formula  space group  case  functional  remark  formation enthalpy [eV]
BPS4  I222  neutral B vacancy, under +2.4% of biaxial strain in the (001) plane, 36-atom cell, from the pure elements  r2SCAN+D3(BJ)  doubtful: it includes the strain energy of another functional's geometry  3.97
ThSc₃As₄  Pm-3m  neutral point defect V_Sc, 32-site supercell, all Δμ = 0 relative to the elemental phases  MACE-MPA-0 (machine-learned potential)  -  3.55
Hf₃Zr₂C₂N₃  Cm  neutral point defect V_C (next to 5 Hf and 1 Zr), 30-site supercell, all Δμ = 0 relative to the elemental phases  DFT (PBE)  -  1.96
HfZrTi₂Si₈  Cm  neutral point defect Ti_Si (site 2 of 6), 24-site supercell, all Δμ = 0 relative to the elemental phases  vdW-DF-cx  doubtful: it includes the strain energy of another functional's geometry  0.02
NbW₃S₄Se₄  Pm  neutral point defect Se_W (next to 2 S and 4 Se), 24-site supercell, all Δμ = 0 relative to the elemental phases  PBE+rVV10L  doubtful: it includes the strain energy of another functional's geometry  5.12
ordered Zr₀.₅Ti₀.₅O₂  Pmc2₁  neutral point defect Tiᵢ, 24-site supercell, all Δμ = 0 relative to the elemental phases  MACE-MPA-0 (machine-learned potential)  doubtful  0.34
lead hafnate (PbHfO₃)  Pbam  neutral point defect V_Pb (8-fold site), 40-site supercell, all Δμ = 0 relative to the elemental phases  PET-OMat-S (machine-learned potential)  -  3.76
Ge2N2O  Cm  neutral N vacancy, 30-atom cell, from the pure elements  PW91  doubtful: it includes the strain energy of another functional's geometry  2.53
Zr3W2Si3  P63/mcm  neutral Zr-on-W antisite, 32-atom cell, from the pure elements  PET-OMat-S (machine-learned potential)  -  -0.60
B2 CoFe  Pm-3m  neutral Fe-on-Co antisite, 32-atom cell, Co-rich  PET-OMat-S (machine-learned potential)  -  0.11
SnGe₂O₆  C2  neutral point defect V_O (site 3 of 3), 36-site supercell, all Δμ = 0 relative to the elemental phases  DFT (PBEsol)  -  3.15
NbAs2  I4/mmm  neutral Nb vacancy, 27-atom cell, Nb-rich  DFT-LDA  doubtful: it includes the strain energy of another functional's geometry  2.36